Computed values

crystal & system & theory & remark & result \\
\hline
non-crystalline Ga-Zn oxide of metal composition Ga:Zn = 1:2 & Ga atom (bonded to 4 O; 2.59 Å from the defect) at interstitial H (charge +1; as a hydroxyl; nearest metals Zn at 2.3 Å, Zn at 2.5 Å, Ga at 2.6 Å, Zn at 2.8 Å and Zn at 2.9 Å) & LAK on r2SCAN geometries & such values missed their lab check; a learned potential made the glass & ⁷¹Ga QCC (C_Q) 17.3 MHz \\
non-crystalline In-Ga oxide of metal composition In:Ga = 1:2 & Ga atom (neighbours O at 1.84, 1.86 and 1.88 Å; H at 1.59 Å; nearest metal Ga at 2.97 Å; 1.59 Å from the defect) at an O vacancy holding one H (charge +1; as H on metal; the missing O was bonded to 3 Ga; nearest metals Ga at 1.9 Å, Ga at 1.9 Å, Ga at 2.6 Å, In at 3.2 Å and Ga at 3.3 Å) & HSE06 on r2SCAN geometries & such values missed their lab check; a learned potential made the glass & ⁷¹Ga QCC (C_Q) -18.0 MHz; quadrupole asymmetry parameter η 0.78 \\
amorphous In-Ga-Zn-O (In:Ga:Zn = 2:1:1) & Ga atom (bonded to 4 O; to 5 O without the defect; 2.67 Å from the defect) at interstitial H (charge -1; as a hydroxyl; nearest metals Ga at 2.4 Å, In at 2.5 Å, Ga at 2.7 Å, Zn at 2.7 Å and In at 2.7 Å) & HSE06 on r2SCAN geometries & such values missed their lab check; a learned potential made the glass; metals trap two of the electrons, and in HSE06 such forms are almost never as stable as charge +1; includes a lasting rearrangement of the glass & ⁷¹Ga QCC (C_Q) 10.5 MHz \\
amorphous In-Ga-Zn-O (In:Ga:Zn = 3:2:1) & Ga atom (bonded to 4 O; 2.64 Å from the defect) at interstitial H (charge -1; as a hydroxyl; nearest metals Ga at 2.6 Å, Ga at 2.6 Å, In at 2.6 Å, Ga at 2.6 Å and In at 2.7 Å) & r²SCAN & such values missed their lab check; a learned potential made the glass; it may ionize in a larger cell; metals trap two of the electrons, and in HSE06 such forms are almost never as stable as charge +1 & ⁷¹Ga QCC (C_Q) -23.4 MHz; quadrupole asymmetry parameter η 0.62 \\
non-crystalline Ga-Zn oxide of metal composition Ga:Zn = 2:1 & Ga atom (bonded to 4 O; 2.53 Å from the defect) at an O vacancy holding two H (charge +2; as one H on metal and a hydroxyl; the missing O was bonded to 2 Ga and 2 Zn; nearest metals Ga at 1.9 Å, Zn at 1.9 Å, Ga at 2.4 Å, Zn at 2.5 Å and Zn at 3.3 Å) & HSE06 on r2SCAN geometries & such values missed their lab check; a learned potential made the glass & ⁷¹Ga QCC (C_Q) -13.1 MHz \\
amorphous In-Ga-Zn-O (In:Ga:Zn = 1:4:1) & Ga atom (bonded to 4 O at 1.83 to 1.86 Å), sample 4, generated by quenching, no defect introduced & HSE06 on r2SCAN geometries & such values missed their lab check; a learned potential made the glass & ⁷¹Ga QCC (C_Q) -8.8 MHz \\
non-crystalline Ga-Zn oxide of metal composition Ga:Zn = 1:1 & Ga atom (bonded to 4 O at 1.83 to 1.90 Å), sample 3, generated by quenching, no defect introduced & r²SCAN & such values missed their lab check; a learned potential made the glass & ⁷¹Ga QCC (C_Q) 21.0 MHz; quadrupole asymmetry parameter η 0.38 \\
non-crystalline Ga-Zn oxide of metal composition Ga:Zn = 5:1 & Ga atom (bonded to 4 O; 3.31 Å from the defect) at an O vacancy holding two H (charge 0; as two H on metals; the missing O was bonded to 2 Ga and 1 Zn; nearest metals Ga at 1.7 Å, Ga at 1.9 Å, Zn at 2.0 Å, Ga at 3.0 Å and Ga at 3.2 Å) & HSE06 on r2SCAN geometries & such values missed their lab check; a learned potential made the glass & ⁷¹Ga QCC (C_Q) -13.9 MHz \\
amorphous InGaZnO₄ quenched at 3 K/ps & Ga atom (bonded to 4 O; 3.38 Å from the defect) at an O vacancy holding one H (charge +1; as H on metal; the missing O was bonded to 1 In, 1 Ga and 1 Zn; nearest metals Ga at 1.9 Å, Zn at 1.9 Å, In at 2.2 Å, Ga at 3.5 Å and Ga at 3.5 Å) & HSE06 on r2SCAN geometries & such values missed their lab check; a learned potential made the glass & ⁷¹Ga QCC (C_Q) 19.0 MHz \\
non-crystalline In-Ga oxide of metal composition In:Ga = 2:1 & Ga atom (bonded to 5 O; 3.95 Å from the defect) at interstitial H (charge -1; as H on metal; nearest metals Ga at 1.7 Å, In at 1.9 Å, In at 2.9 Å, In at 3.2 Å and Ga at 3.6 Å) & r²SCAN & such values missed their lab check; a learned potential made the glass; usually not the lowest form at this charge & ⁷¹Ga QCC (C_Q) 10.5 MHz; quadrupole asymmetry parameter η 0.27 \\
amorphous In-Ga-Zn-O (In:Ga:Zn = 1:2:1) & Ga atom (bonded to 5 O and 1 H; to 5 O without the defect; 2.11 Å from the defect) at an O vacancy with one H 3.9 Å away (charge -1; as H on metal; the missing O was bonded to 1 In and 2 Ga; the metals nearest to the vacant site are In at 1.4 Å, Ga at 1.7 Å, Zn at 2.2 Å, Ga at 2.8 Å and Zn at 3.6 Å) & LAK on r2SCAN geometries & such values missed their lab check; a learned potential made the glass; metals trap two of the electrons, and in HSE06 such forms are almost never as stable as charge +1 & ⁷¹Ga QCC (C_Q) 20.5 MHz \\
amorphous Ga₂O₃ (a-Ga₂O₃) & Ga atom (bonded to 5 O at 1.89 to 2.02 Å), sample 6, generated by quenching, no defect introduced & r²SCAN & such values missed their lab check; a learned potential made the glass & ⁷¹Ga QCC (C_Q) -17.2 MHz; quadrupole asymmetry parameter η 0.58 \\
amorphous In-Ga-Zn-O (In:Ga:Zn = 4:1:1) & Ga atom (bonded to 5 O; 3.85 Å from the defect) at interstitial H (charge +1; as a hydroxyl; nearest metals In at 2.5 Å, In at 2.6 Å, In at 2.6 Å, In at 2.7 Å and Ga at 2.8 Å) & LAK on r2SCAN geometries & such values missed their lab check; a learned potential made the glass; the sign means little, as η is near 1 & ⁷¹Ga QCC (C_Q) -11.9 MHz \\
amorphous In-Ga-Zn-O (In:Ga:Zn = 1:3:6) & Ga atom (bonded to 4 O; 2.58 Å from the defect) at an O vacancy (charge +2; the missing O was bonded to 1 Ga and 3 Zn; nearest metals Zn at 1.7 Å, Ga at 2.3 Å, Ga at 2.6 Å, Zn at 2.8 Å and Zn at 2.8 Å) & r²SCAN & such values missed their lab check; a learned potential made the glass; includes a lasting rearrangement of the glass & ⁷¹Ga QCC (C_Q) 11.2 MHz; quadrupole asymmetry parameter η 0.62 \\
non-crystalline In-Ga oxide of metal composition In:Ga = 1:5 & Ga atom (bonded to 5 O at 1.88 to 2.14 Å), sample 8, generated by quenching, no defect introduced & r²SCAN & such values missed their lab check; a learned potential made the glass & ⁷¹Ga QCC (C_Q) -15.3 MHz; quadrupole asymmetry parameter η 0.45 \\
non-crystalline Ga-Zn oxide of metal composition Ga:Zn = 1:5 & Ga atom (bonded to 4 O; 3.04 Å from the defect) at an O vacancy holding one H (charge -1; as H on metal; the missing O was bonded to 4 Zn; nearest metals Zn at 1.6 Å, Zn at 1.8 Å, Zn at 1.8 Å, Zn at 2.5 Å and Zn at 3.4 Å) & r²SCAN & such values missed their lab check; a learned potential made the glass; metals trap two of the electrons, and in HSE06 such forms are almost never as stable as charge +1 & ⁷¹Ga QCC (C_Q) 18.0 MHz; quadrupole asymmetry parameter η 0.74 \\
amorphous In-Ga-Zn-O (In:Ga:Zn = 2:3:1) & Ga atom (bonded to 5 O at 1.84 to 2.06 Å), sample 6, generated by quenching, no defect introduced & HSE06 on r2SCAN geometries & such values missed their lab check; a learned potential made the glass & ⁷¹Ga QCC (C_Q) -18.3 MHz \\
amorphous In-Ga-Zn-O (In:Ga:Zn = 2:1:3) & Ga atom (bonded to 4 O at 1.82 to 1.84 Å), sample 5, generated by quenching, no defect introduced & HSE06 on r2SCAN geometries & such values missed their lab check; a learned potential made the glass; the sign means little, as η is near 1 & ⁷¹Ga QCC (C_Q) 13.6 MHz \\
amorphous In-Ga-Zn oxide (In:Ga:Zn = 5:1:6) & Ga atom (bonded to 4 O; 3.91 Å from the defect) at an O vacancy (charge 0; the missing O was bonded to 2 In and 2 Zn; nearest metals In at 1.8 Å, In at 1.9 Å, Zn at 2.0 Å, Zn at 2.6 Å and Ga at 3.7 Å) & HSE06 on r2SCAN geometries & such values missed their lab check; a learned potential made the glass & ⁷¹Ga QCC (C_Q) -9.3 MHz \\
non-crystalline In-Ga oxide of metal composition In:Ga = 1:1 & Ga atom (bonded to 4 O; 3.89 Å from the defect) at an O vacancy holding two H (charge +2; as one H on metal and a hydroxyl; the missing O was bonded to 3 In and 1 Ga; nearest metals In at 2.0 Å, In at 2.2 Å, Ga at 2.4 Å, In at 2.8 Å and In at 3.8 Å) & LAK on r2SCAN geometries & such values missed their lab check; a learned potential made the glass & ⁷¹Ga QCC (C_Q) -27.5 MHz \\
amorphous In-Ga-Zn-O (In:Ga:Zn = 1:3:2) & Ga atom (bonded to 4 O at 1.82 to 1.86 Å), sample 6, generated by quenching, no defect introduced & r²SCAN & such values missed their lab check; a learned potential made the glass & ⁷¹Ga QCC (C_Q) 23.0 MHz; quadrupole asymmetry parameter η 0.38 \\